Simulation summary

| formula | symmetry | case | functional | result |
|---|---|---|---|---|
| Zr2SnC MAX phase | - | (0001) facet, top layer Zr, then C | DFT-r2SCAN | electron work function 4.5 eV |
| HfTiO4 | I41md | (110) surface, ending in 2 O over HfTi | DFT-r2SCAN | E_surf 1.1 J m-2 |
| Cd2ZnSe2S | #36 | (110) facet, top layer ZnS, then CdSe, from the bulk band edges | r2SCAN+rVV10 | ionization energy 6.0 eV |
| Ni0.75Pt0.25Si | #62 | random-alloy phase | DFT-r2SCAN | mixing enthalpy 9.4 meV per atom; regular solution parameter Ω 0.100 eV per shared site; mass per unit volume 7.87 g/cm^3; relative volume deviation from Vegard's law 0.8 % |
| double perovskite LiBa2OsO6 | - | (110) facet, top layer 2 O, then LiBa2OsO2 | DFT-r2SCAN | isotropic part of the surface stress tensor (positive for tension) 0.3 N/m |
| GaP0.107As0.893 | #186 | random-alloy phase | DFT-r2SCAN | mean separation between nearest-neighbor gallium and phosphorus atoms 2.39 Å; mean separation between nearest-neighbor gallium and arsenic atoms 2.45 Å |
| Mg2B | #160 | (0001) facet, top layer Mg, then Mg and 2 B | DFT-r2SCAN | E_surf 0.7 J m-2 |
| SrY2Si3O10 | #2 | Y-site Zr, site 2i at 0.34 0.24 0.69, in the growth that favours it most | r2SCAN with HSE06 band edges | E_f(q = +1, E_F = E_VBM) -3.93 eV; E_f(q = 0, E_F = E_VBM) 1.55 eV; E_f(q = -1, E_F = E_VBM) 7.80 eV; E_f(q = -2, E_F = E_VBM) 14.16 eV; E_f(q = -3, E_F = E_VBM) 21.14 eV |